Simulation summary

compound  space group  functional  remark  hole mass (harmonic mean over directions) [m_e]
BaSiN2O8  C2/m  PBEsol  doubtful  2.076
Ge20H46N2O2Zn2  P-1  LDA  doubtful  1.635